First-principles data

the (010) Ag1 Cr1 Se3 Sn1 surface in Cmcm, no. 63 (21.5 Å thick) was studied in r²SCAN, where its magnetic moment equals 0.50 μ_B/atom. Within PBEsol+SOC, Co1 Ga4 Rh3 in P4/mmm, no. 123 is found to have a magnetic moment of 0.05 μ_B/atom. Within r2SCAN+rVV10, the (11-20) Cl6 Hg1 Mn1 Rb2 surface in R-3, no. 148 (10.9 Å thick) (remark: not the ground state) is found to have a magnetic moment of 0.50 μ_B/atom. Within HISS, a nanosheet of Se2 V1 in R3m, no. 160 (3L) is found to have a magnetic moment of 0.33 μ_B/atom. Within HSE, La3NdS4F4 in I4mm is found to have a magnetic moment of 0.25 μ_B/atom. A nanosheet of I6 Mg2 V1 in C2/m, no. 12 (1L) was studied in r2SCAN+rVV10, where its magnetic moment equals 0.33 μ_B/atom. Br2 Cl2 Cu1 Rb2 in Cmce, no. 64 was studied in GGA-PBEsol, where its magnetic moment equals 0.14 μ_B/atom. Within r²SCAN, Ca1 Co1 Ge2 Mn1 in I-4m2, no. 119 (remark: doubtful) is found to have a magnetic moment of 0.49 μ_B/atom.